Computed values

Ti4Ag3YO12 (space group Im-3)
functional: DFT (r2SCAN)
colour CIELAB (L*): 59
colour CIELAB (a*): 2
colour CIELAB (b*): 6
colour CIELAB (C*): 6

Zn2Pd5Ca2Sb (space group P4/mbm)
functional: DFT (r2SCAN)
colour CIELAB (L*): 79
colour CIELAB (a*): 4
colour CIELAB (b*): 1
colour CIELAB (C*): 4

Co2Yb3H12 (space group P-3m1)
functional: DFT (r2SCAN)
colour CIELAB (L*): 42
colour CIELAB (a*): -1
colour CIELAB (b*): -9
colour CIELAB (C*): 9

Sn4Pt2La3 (space group C2/m)
functional: DFT (r2SCAN)
colour CIELAB (L*): 75
colour CIELAB (a*): 0.00
colour CIELAB (b*): 3
colour CIELAB (C*): 3

AlZnMg (space group P-62m)
functional: DFT (r2SCAN)
colour CIELAB (L*): 88
colour CIELAB (a*): 4
colour CIELAB (b*): -6
colour CIELAB (C*): 7

Ag5Se2F2 (space group C2/m)
functional: DFT (r2SCAN)
colour CIELAB (L*): 56
colour CIELAB (a*): -8
colour CIELAB (b*): -9
colour CIELAB (C*): 12

Co2SmGe2 (space group I4/mmm)
functional: DFT (r2SCAN)
colour CIELAB (L*): 72
colour CIELAB (a*): -1
colour CIELAB (b*): 2
colour CIELAB (C*): 2

Sc5ZnSe4 (space group I4/m)
functional: DFT (r2SCAN)
colour CIELAB (L*): 71
colour CIELAB (a*): 2
colour CIELAB (b*): 7
colour CIELAB (C*): 7

In3PtIr2Mg3 (space group P-62m)
functional: DFT (r2SCAN)
colour CIELAB (L*): 76
colour CIELAB (a*): -1
colour CIELAB (b*): 10
colour CIELAB (C*): 10

SbAs2 (space group C2/m)
functional: r2SCAN+rVV10
colour CIELAB (L*): 80
colour CIELAB (a*): 1
colour CIELAB (b*): -2
colour CIELAB (C*): 3

Ti2Ni2Rh (space group P4/mbm)
functional: DFT (r2SCAN)
colour CIELAB (L*): 78
colour CIELAB (a*): 0.00
colour CIELAB (b*): -5
colour CIELAB (C*): 5

PdTiZr2N (space group P4/mmm)
functional: DFT (r2SCAN)
colour CIELAB (L*): 75
colour CIELAB (a*): 2
colour CIELAB (b*): -1
colour CIELAB (C*): 2

La2Pd17 (space group R-3m)
functional: DFT (r2SCAN)
colour CIELAB (L*): 80
colour CIELAB (a*): 2
colour CIELAB (b*): 2
colour CIELAB (C*): 3

Pt2YCa (space group Pmn21)
functional: DFT (r2SCAN)
colour CIELAB (L*): 75
colour CIELAB (a*): 4
colour CIELAB (b*): 2
colour CIELAB (C*): 4

Bi3YBa4O12 (space group Im-3m)
functional: DFT (r2SCAN)
colour CIELAB (L*): 47
colour CIELAB (a*): -4
colour CIELAB (b*): -1
colour CIELAB (C*): 4

Pd6InSn (space group P4/mmm)
functional: DFT (r2SCAN)
colour CIELAB (L*): 85
colour CIELAB (a*): 1
colour CIELAB (b*): 3
colour CIELAB (C*): 4

Hf3TiC2As2 (space group P3m1)
functional: DFT (r2SCAN)
colour CIELAB (L*): 70
colour CIELAB (a*): 0.00
colour CIELAB (b*): 1
colour CIELAB (C*): 1

LaNi2Si2N (space group I4/mmm)
functional: DFT (r2SCAN)
colour CIELAB (L*): 64
colour CIELAB (a*): 1
colour CIELAB (b*): -2
colour CIELAB (C*): 2

IrNi2Ba2 (space group R-3m)
functional: r2SCAN+rVV10
colour CIELAB (L*): 74
colour CIELAB (a*): 3
colour CIELAB (b*): -3
colour CIELAB (C*): 4

RuMgLa2Ba (space group P4/mmm)
functional: DFT (r2SCAN)
colour CIELAB (L*): 78
colour CIELAB (a*): 0.00
colour CIELAB (b*): 6
colour CIELAB (C*): 6

CuZrY (space group Cmcm)
functional: DFT (r2SCAN)
colour CIELAB (L*): 79
colour CIELAB (a*): 0.00
colour CIELAB (b*): 1
colour CIELAB (C*): 1

NiMg2La (space group Cmcm)
functional: DFT (r2SCAN)
colour CIELAB (L*): 83
colour CIELAB (a*): -1
colour CIELAB (b*): 2
colour CIELAB (C*): 2

AlGa2Sc6 (space group P-62m)
functional: DFT (r2SCAN)
colour CIELAB (L*): 77
colour CIELAB (a*): 2
colour CIELAB (b*): 7
colour CIELAB (C*): 7

Al4GaRh (space group I41/amd)
functional: DFT (r2SCAN)
colour CIELAB (L*): 72
colour CIELAB (a*): 5
colour CIELAB (b*): -10
colour CIELAB (C*): 11

Zr2HfY3N6 (space group C2/m)
functional: DFT (r2SCAN)
colour CIELAB (L*): 80
colour CIELAB (a*): 12
colour CIELAB (b*): 82
colour CIELAB (C*): 83

Ir4TbB4 (space group P42/n)
functional: DFT (r2SCAN)
colour CIELAB (L*): 75
colour CIELAB (a*): -1
colour CIELAB (b*): 3
colour CIELAB (C*): 3

Au2Al (space group Cmc21)
functional: DFT (r2SCAN)
colour CIELAB (L*): 89
colour CIELAB (a*): -1
colour CIELAB (b*): 1
colour CIELAB (C*): 1

Ga3AuAg4 (space group I4/mmm)
functional: DFT (r2SCAN)
colour CIELAB (L*): 91
colour CIELAB (a*): 2
colour CIELAB (b*): 2
colour CIELAB (C*): 2

In2Mg3K (space group Immm)
functional: DFT (r2SCAN)
colour CIELAB (L*): 83
colour CIELAB (a*): -2
colour CIELAB (b*): -3
colour CIELAB (C*): 4

RhNi2Mg8 (space group C2/m)
functional: DFT (r2SCAN)
colour CIELAB (L*): 80
colour CIELAB (a*): 1
colour CIELAB (b*): -7
colour CIELAB (C*): 7

La2IrPdP2O2 (space group P-4m2)
functional: DFT (r2SCAN)
colour CIELAB (L*): 60
colour CIELAB (a*): -11
colour CIELAB (b*): -4
colour CIELAB (C*): 11

ZnRuMo (space group I4mm)
functional: DFT (r2SCAN)
colour CIELAB (L*): 78
colour CIELAB (a*): 2
colour CIELAB (b*): -4
colour CIELAB (C*): 5